Q: What does AK13 give for Rb2MgI3Cl in Immm?
A: The average electronic part of the relative permittivity is 2.663 and the n_∞ (orientational average) is 1.632.

Q: What does r²SCAN give for CaYAgZn in #216?
A: The formation energy per atom is -0.30 eV atom⁻¹.

Q: What does PET-MAD-S 1.6 (machine-learned potential) give for ordered Cd0.25Hg0.75Se0.25S0.5Te0.25 in #8?
A: The compression modulus is 48 GPa.

Task: estimate the GGA-PBEsol result for In3B2As5 in #44.
Answer: highest phonon frequency at q = 0 for the cell used in the calculation 591.7 1/cm

Q: What does GGA-PBEsol give for Cs4SnPbSb4 in #23?
A: The polycrystalline shear modulus in the Voigt-Reuss-Hill approximation is 4.28 GPa, the Young's modulus E in the Hill approximation is 11.63 GPa, the highest phonon frequency at q = 0 for the cell used in the calculation is 171.0 1/cm, the alloy formation enthalpy from the Ibam parent compounds Cs2SnSb2 and Cs2PbSb2 is 0.366 meV atom⁻¹, the ν_H is 0.358 and the polycrystalline P-wave velocity is 2.008 km/s.

Task: estimate the r²SCAN result for Li2BiIO6 in #225 (remark: doubtful: two programs disagree under PBEsol).
Answer: calculated band-gap energy 1.68 eV

Task: estimate the evGW0@r2SCAN result for LaSeO3F in #2 (-1.5% [001] uniaxial strain).
Answer: calculated band-gap energy 7.29 eV

Q: What does r²SCAN give for Nb10SnPb in #12?
A: The volume per atom is 18.7 Å^3/atom.